Calculations on monoclinic TiZrSe₄ (P2/m, #10) (-3% uniaxial deformation along [010]) with PBEsol+DMFT yield a largest lasting magnetic moment of any d shell in the paramagnetic regime of 0.052 μB, a largest instantaneous d-electron local moment of 1.461 μB and an effective mass enhancement of 1.070.
Calculations on tetragonal TiCdAg₂Te₄ (I4̄2m, #121) with PBEsol+DMFT yield a largest lasting magnetic moment of any d shell in the paramagnetic regime of 0.039 μB and a largest instantaneous d-electron local moment of 1.548 μB.
Calculations on cubic NiHg (Pm3̄m, #221) (ε_biax = -0.75% in the (001) plane) with PBEsol+DMFT yield a largest lasting magnetic moment of any d shell in the paramagnetic regime of 0.102 μB, a largest instantaneous d-electron local moment of 0.925 μB and an effective mass enhancement of 1.533.
With PBEsol+DMFT, we obtain for TiZr3SSe7 (P3m1) (-0.5% biaxial strain in the (0001) plane) a largest lasting magnetic moment of any d shell in the paramagnetic regime of 0.071 μB and a largest instantaneous d-electron local moment of 1.442 μB.